Calculated properties

silver (space group Fm-3m, cubic), Hf_Ag at the (111) CTB by PBEsol on rescaled r2SCAN geometries (VASP) (remark: not checked against measurements) => segregation energy at the site closest to the fault plane (negative = bound) 0.031 eV, minimum segregation energy among sites near the fault, negative if attractive -0.003 eV
As in place of one Ti atom 1.0 Å below the Si-terminated C49-TiSi2(021) surface, axes a < c < b, As relaxes off the site by RPBE on rescaled rev-vdW-DF2 geometries (remark: the same calculation in rev-vdW-DF2 missed its lab check on pure metals; the real surface would probably be partly covered by its own adatoms; reference state: metastable, as a structure with a displaced host atom lies lower) => segregation energy ΔE_seg referenced to a like site 4.5 Å beneath the surface (negative values favour this site) -1.93 eV
Ni-terminated δ-Ni2Si(100) with H substituted for one Si atom 0.6 Å below the surface, cell axes b < a < c, H displaced to one side of the vacancy, counting the cost of forming it by BEEF-vdW on rescaled rev-vdW-DF2 geometries (remark: the same calculation in rev-vdW-DF2 missed its lab check on pure metals) => segregation energy ΔE_seg referenced to a like site 3.5 Å beneath the surface (negative values favour this site) 0.01 eV
iridium (space group Fm-3m, cubic), Al_Ir at the (111) CTB by RPBE on r2SCAN geometries (remark: not checked against measurements; the reference site may not be converged) => fault segregation energy on the r2SCAN ground-state site near the fault, not the most stable site in this method, negative means binding -0.109 eV